First-principles data

formula	space group	case	theory	remark	result
monoclinic HfO2	-	strontium-hydrogen pair (Sr_Hf–H_i), total spin moment of 0 μB in the +1 charge state and 1 μB in the 0 charge state	DD-r²SCAN	one charge is never the lowest (negative U); such values missed their lab check	effective phonon energy at charge +1, +1/0 configuration coordinate 41 meV; energy released on relaxing charge state 0 from the equilibrium geometry of charge state +1 to its own 4.40 eV; Huang–Rhys factor for lattice relaxation after the charge-state change +1 → 0, evaluated in charge state 0 150; effective phonon energy at charge 0, +1/0 configuration coordinate 29 meV
monoclinic InGaZnO4	P2/m	lithium-vacancy pair (Li_Zn–V_In), ordered cation arrangement, at the In site with 6 O nearest neighbours, mean distance 2.19 Å, net magnetization 2 μB in charge state 0 and 1 μB in charge state -1	DFT-HSE06	the same atoms are lower as another defect; such values missed their lab check	effective phonon energy at charge 0, 0/-1 configuration coordinate 27 meV; energy released on relaxing charge state -1 from the equilibrium geometry of charge state 0 to its own 1.22 eV; Huang–Rhys factor for lattice relaxation after the charge-state change 0 → -1, evaluated in charge state -1 34; effective phonon energy at charge -1, 0/-1 configuration coordinate 32 meV; free-to-bound emission linewidth at 0 K (electron capture in charge state 0) 0.50 eV
hexagonal GaN	-	lithium-hydrogen pair (Li_Ga–H_i), total spin moment of 2 μB in the +1 charge state and 1 μB in the 0 charge state	DFT-HSE06	such values missed their lab check	effective phonon energy at charge +1, +1/0 configuration coordinate 32 meV; energy released on relaxing charge state 0 from the equilibrium geometry of charge state +1 to its own 0.63 eV; Huang–Rhys factor for lattice relaxation after the charge-state change +1 → 0, evaluated in charge state 0 15; effective phonon energy at charge 0, +1/0 configuration coordinate 36 meV
β-Si3N4	-	vacancy on the silicon sublattice, total spin moment of 2 μB in the 0 charge state and 1 μB in the -1 charge state	DFT-r2SCAN	such values missed their lab check	effective phonon energy at charge 0, 0/-1 configuration coordinate 60 meV; energy released on relaxing charge state -1 from the equilibrium geometry of charge state 0 to its own 0.60 eV; Huang–Rhys factor for lattice relaxation after the charge-state change 0 → -1, evaluated in charge state -1 7.4; effective phonon energy at charge -1, 0/-1 configuration coordinate 68 meV; free-to-bound emission linewidth at 0 K (electron capture in charge state 0) 0.49 eV
low quartz (SiO2)	-	phosphorus substituting for oxygen, spin magnetic moments of 1 and 2 μB in charge states +2 and +1, respectively, metastable in charge state +2	DFT-r2SCAN	it has rearranged away from the named sites; the spin is unsure; a lower electronic state was found; one vibration describes it poorly; such values missed their lab check	effective phonon energy at charge +2, +2/+1 configuration coordinate 40 meV; Huang–Rhys factor for lattice relaxation after the charge-state change +2 → +1, evaluated in charge state +1 160; effective phonon energy at charge +1, +2/+1 configuration coordinate 16 meV; free-to-bound emission linewidth at 0 K (electron capture in charge state +2) 0.65 eV
monoclinic Ga2O3	-	nitrogen in an interstitial position, total spin moment of 1 μB in the +4 charge state and 0 μB in the +3 charge state	DFT-HSE06	the same atoms are lower as another defect; such values missed their lab check	effective phonon energy at charge +4, +4/+3 configuration coordinate 37 meV; energy released on relaxing charge state +3 from the equilibrium geometry of charge state +4 to its own 2.04 eV; Huang–Rhys factor for lattice relaxation after the charge-state change +4 → +3, evaluated in charge state +3 41; effective phonon energy at charge +3, +4/+3 configuration coordinate 47 meV; free-to-bound emission linewidth at 0 K (electron capture in charge state +4) 0.68 eV